According to the study of a defect (r2SCAN+rVV10, against HSE06's band edges), the point defect P_S in MgCdS2 (space group Pna2_1) has a defect formation energy at mid-gap under the most favorable growth conditions of 1.68 eV.
According to hybrid DFT (HSE06), SrBeF4 (strontium tetrafluoroberyllate) (space group I4_1/amd) has a calculated energy gap of 9.86 eV.
At the r2SCAN+U level, the (103) face of Sr3Fe2TiO8 (space group P4/mmm) shows a surface energy of 1.07 J m⁻².
At the DFT (r2SCAN) level, Ni3SiP12 (space group R-3) shows a ΔE_f of -0.25 eV/atom.
At the DFT (r2SCAN) level, Y3Zr2InSn2 (space group Cmcm) shows a mean atomic volume of 26.3 Å³/atom.
At the DFT (r2SCAN) level, LuHfCuAl3 (space group R3m) shows a density of 7.99 g/cc, a ΔE vs. competing phases of 44 meV atom⁻¹, an E_coh of 4.69 eV/atom and a DOS(E_F) of 0.60 per eV per atom.
According to DFT (r2SCAN), Sr8Ca7CrO16 (space group P-1) has a shear elastic modulus of 62 GPa and a tensile modulus of 153 GPa.
At the DFT (r2SCAN) level, Ta7C8 (space group Fm-3m) shows a density of 12.94 g/cc, a ΔE vs. competing phases of 205 meV atom⁻¹, an E_coh of 8.18 eV/atom and a DOS(E_F) of 0.20 per eV per atom.
At the an optimally tuned hybrid with spin-orbit coupling level, NaCa3AlAs2Se2 (space group P2/m) shows a calculated energy gap of 2.03 eV.
At the r2SCAN+rVV10 level, Na5B6C2N4 (space group P-3) shows a net magnetic moment μ of 0.00 μ_B/atom.
According to DFT (r2SCAN), PmBO3 (space group Pnma) has a mean atomic volume of 11.5 Å³/atom.
At the DFT (r2SCAN) level, the (001) face of MnPd15AsS15 (space group P1) shows a surface energy of 0.88 J m⁻².
At the hybrid DFT (HSE06) level, Ba4Ta6O19 (space group I23) shows a calculated minimum direct energy gap of 3.40 eV.
At the DFT (r2SCAN) level, the (01-18) face of Os4GeSi3 (space group R-3m) shows a surface energy of 1.73 J m⁻².
According to r2SCAN+rVV10, HfZrO4 (hafnium zirconate) (space group P-1) has a mean atomic volume of 11.5 Å³/atom.
At the hybrid DFT (HSE06) level, HgBe3I6 (space group R-3) shows a calculated energy gap of 3.63 eV.
According to DFT (r2SCAN), Zr3O (space group P6_3cm) (no spin) has a ΔE_f of -1.50 eV/atom.
According to DFT (r2SCAN), the (101) face of AgCuZnSiSe4 (space group I-4) has a surface energy of 0.39 J m⁻².
At the DFT (r2SCAN) level, Ba2Sc12Pd10CuSb12S2 (space group P-4m2) shows a density of 6.54 g/cc, a ΔE vs. competing phases of 39 meV atom⁻¹, an E_coh of 4.63 eV/atom and a DOS(E_F) of 0.14 per eV per atom.
According to DFT (r2SCAN), VW8O25 (space group P2) (remark: the magnetic order is undecided) has a net magnetic moment μ of 0.04 μ_B/atom.
At the DFT (r2SCAN) level, PbSm2ZrO7 (space group Pmm2) shows a density of 7.67 g/cc.
At the HSE06, as a correction to r2SCAN+rVV10 level, the (001) face of K2Ba2MgHf2O5F6 (space group P4/nmm) (against: CdTe) shows a HSE06 ionisation potential (IP) of 4.75 eV and a depth of the HSE06 conduction band minimum below the vacuum level of -0.46 eV.
According to HSE06, as a correction to r2SCAN, the (01-12) face of CaSnF6 (space group R-3) (against: Si) has a HSE06 ionisation potential (IP) of 11.81 eV and a depth of the HSE06 conduction band minimum below the vacuum level of 3.68 eV.
According to G0W0@r2SCAN, with the vacuum from r2SCAN, the (001) surface of Cs2Rb2BaSrTh2O8 (space group P2) (remark: about 1.5 eV more on a face of like energy) has an electron affinity from one-shot GW of -2.24 eV and an ionisation energy of the most stable surface (G₀W₀) of 3.03 eV.